Calculations on LaTa$_3$W$_2$MoS$_{12}$ (P2$_1$/m) (gap: HSE06, wavelength: 343, thickness: 500) with r2SCAN with spin-orbit coupling, by independent particles and with the shift to HSE06's gap yield a variation of the optical absorption onset with polarisation (SOC included) of 0.14 eV, an optical absorption coefficient at 343 nm including spin-orbit coupling of 51.43 per μm, a solar cell efficiency limit η$_{max}$ at 500 nm absorber thickness including spin-orbit interaction of 25.8 % and an independent-particle electronic dielectric constant ε$_∞$ with SOC of 9.98.
Calculations on Ba7Hf4O13(O2)2 (C2/c) (gap: HSE06, wavelength: 589, thickness: 500) with r2SCAN with spin-orbit coupling, by independent particles and with the shift to HSE06's gap yield a variation of the optical absorption onset with polarisation (SOC included) of 0.01 eV, an optical absorption coefficient at 589 nm including spin-orbit coupling of 0 per μm, a solar cell efficiency limit η$_{max}$ at 500 nm absorber thickness including spin-orbit interaction of 0.0 %, an independent-particle electronic dielectric constant ε$_∞$ with SOC of 3.86 and a SOC-corrected Abbe value of 42.9.